DFT results

- 1T-palladium diselenide: vdW-DF2 θD from the mean sound velocity 190.7 K
- Ge₃Si₃N₈ (P-6, No. 174): r²SCAN θD from the mean sound velocity 735.2 K
- gamma-iron disilicide: MACE-MPA-0 (machine-learned potential) θD from the mean sound velocity 313.3 K [experiment: FeSi2 (β, Cmce): Debye temperature 640 K]
- SrPd₂In (Pmmn, No. 59): SevenNet-l3i5 (machine-learned potential) θD from the mean sound velocity 175.7 K
- LiNbTe₂ (P6₃/mmc, No. 194): r²SCAN θD from the mean sound velocity 272.8 K
- PtCu₅ (P2/m, No. 10): HSE06 θD from the mean sound velocity 309.3 K
- RbZnP (P-6m2): GGA-PBEsol θD from the mean sound velocity 291.9 K
- InGa₅Sb₃As₃ (Pmm2, No. 25): r²SCAN θD from the mean sound velocity 279.7 K
- V₅W₃Pd₄ (Imm2, No. 44): PET-OMat-S (machine-learned potential) θD from the mean sound velocity 296.3 K
- Hf5C4As (Immm): r²SCAN θD from the mean sound velocity 491.3 K
- CoCuIn (I4mm): GGA-PBEsol θD from the mean sound velocity 312.8 K
- Ga₂TaSbO₈ (Cmmm, No. 65), at 6 GPa: GGA-PBEsol θD from the mean sound velocity 561.4 K
- YAgAl (P-62m, No. 189): PET-OMat-S (machine-learned potential) θD from the mean sound velocity 291.0 K
- SrPb₂Te₃ (P-3m1, No. 164): HSE12 θD from the mean sound velocity 187.8 K
- Mn₃Co₄ (I4mm, No. 107): PET-OMat-S (machine-learned potential) θD from the mean sound velocity 450.5 K
- UV₂ (Fd-3m, No. 227): r²SCAN θD from the mean sound velocity 281.5 K
- CaSn₂S₃ (P-3m1, No. 164): HISS θD from the mean sound velocity 331.4 K
- K₂TiWN₄ (I-4, No. 82): r²SCAN θD from the mean sound velocity 325.2 K
- ScVNO (P4/mmm, No. 123): PET-OMat-S (machine-learned potential) θD from the mean sound velocity 713.3 K
- Ca₂CrAs₃ (P-1, No. 2): r²SCAN θD from the mean sound velocity 246.3 K
- CsMg₂Cd₂As₃ (P-4m2, No. 115): GGA-PBEsol θD from the mean sound velocity 215.1 K
- CaCuAs (P-62m, No. 189): PET-MAD-S 1.6 (machine-learned potential) θD from the mean sound velocity 344.4 K
- BaVO₃ (Cmmm, No. 65): r²SCAN θD from the mean sound velocity 620.4 K
- ZrPt₂Ni (I4/mmm, No. 139): GGA-PBEsol θD from the mean sound velocity 341.3 K
- BeZn₃S₃Se (P3m1, No. 156): GGA-PBEsol θD from the mean sound velocity 370.6 K
- tetragonal SnTiO₃: GGA-PBEsol θD from the mean sound velocity 373.2 K
- TiTaFeNi (F-43m): r²SCAN (remark: doubtful) θD from the mean sound velocity 336.6 K
- GaAl2Sb3 (P3m1): r²SCAN θD from the mean sound velocity 286.5 K
- CaRuSi₃ (Cmmm, No. 65): GGA-PBEsol θD from the mean sound velocity 444.5 K
- SnSi₅N₈ (Pm, No. 6): PET-OMat-S (machine-learned potential) θD from the mean sound velocity 705.5 K
- Co₂N (dicobalt nitride) (Pbcn, No. 60): r²SCAN θD from the mean sound velocity 530.0 K
- GaAl₄P₂As₃ (I-4m2, No. 119): HSE06 θD from the mean sound velocity 437.0 K